Simulation summary

AgC2FeO6 [R-3], neutral point defect Va_{O}, 30-atom host supercell, chemical potentials taken from the elemental phases by DFT-r2SCAN (remark: not the ground state; doubtful: it includes the strain energy of another functional's geometry) -> defect formation energy 4.05 eV
Li2MgO4Zr [I-4m2] by DFT-PBEsol -> volume 9.9 Å³ per atom
HfO8Zr3 [Pmm2], point defect Ti_{Zr} (site 2 of 2), substituted fraction x = 1/6 by DFT-r2SCAN -> substitution energy 1.48 eV
Hf3S5Te [Cm], 2D sheet, N = 2 layers by PBE+D3(BJ) -> cleavage energy 0.40 J/m²
Pd3P2S8 [P-3m1], In substituting for Pd, 16.7% In by vdW-DF-C09 -> calculated widest gap near the Fermi level 0.329 eV, calculated gap between filled and empty levels 0.000 eV [experiment: undoped Pd3P2S8 (P-3m1): optical gap = 2.2 eV (approximate value)]
WMoAl10 [P312] by PET-MAD-S 1.6 (machine-learned potential) -> elastic constant C44 93.44 GPa, Poisson's ratio (Hill average) 0.219
Au2Cu(0001) surface [P-3m1], t_film = 6.7 Å by WC (remark: doubtful: it includes the strain energy of another functional's geometry) -> surface energy 0.89 J/m²
CHf2Sn MAX phase, point defect B_{C}, substituted fraction x = 1/8 by DFT-PBEsol -> density of states within about 0.4 eV of the Fermi level 0.343 states/eV per atom
InAlSe2 [Cm], Zn substituting for Al (site 3 of 3), 16.7% Zn by PBE+D3(BJ) -> lattice constant a 11.85 Å, lattice constant b 3.901 Å, lattice constant c 12.43 Å, mean distance from the doped site to its 4 nearest neighbours 2.701 Å, change in volume per atom -5.890 %
zirconium disulfide (ZrS2), 2D sheet, +1% in-plane biaxial strain by DFT-PBE -> ionization potential 6.52 eV
PtNiGeSi [P21/m], (010) surface, 7.1 Å film by DFT-PBE -> work function 4.69 eV
Co [Fm-3m], (001) surface, 15.6 Å film by vdW-DF-cx (remark: doubtful: it includes the strain energy of another functional's geometry) -> surface energy 3.30 J/m² [experiment: Co (Fm-3m): mean surface energy = 1.95 J/m² (solid-vapour, near melting point)]